First-principles data

According to PBEsol, TiNb2WN4 (space group Pmm2, orthorhombic) has a bulk resistivity at room temperature of 23.0 micro-ohm cm. At the SCAN+rVV10 level, SrP2O6 (space group P-31m, trigonal) shows a me* of 0.54 m_0.